Computed values

r2SCAN molecular dynamics run on clean Si(100)-p(2×2) with buckled dimers, one impact of a neutral 50 eV Ar atom, incident at 55° from the normal, on a line that passes 0.80 Å from Si at the top and 1.31 Å from Si 1.4 Å below the top, slab at 0 K (remark: not checked against measurements; not converged with the k-mesh; one trajectory, not a mean) finished: number of the slab's original bonds that stay broken between surviving atoms after relaxing = 9
LAK on r2SCAN geometries run on In-Zn-O in the amorphous phase (In:Zn at. ratio 5:1), In atom (neighbours O at 2.05, 2.18, 2.18, 2.18 and 2.41 Å; nearest metal Zn at 3.18 Å; 6.72 Å from the defect) at an O vacancy holding one H (charge 0; as H on metal; the missing O was bonded to 3 In; nearest metals In at 2.1 Å, In at 2.1 Å, In at 2.2 Å, In at 3.1 Å and Zn at 3.5 Å) (remark: a learned potential made the glass; the structure isn't a minimum in HSE06; it may ionize in a larger cell; this form is never the stable one in HSE06) finished: local s spin magnetization inside the PAW sphere = 0.005 electrons, p-electron spin moment of the atom within its PAW sphere = 0.002 electrons, d-projected spin population within the atomic PAW sphere = 0.001 electrons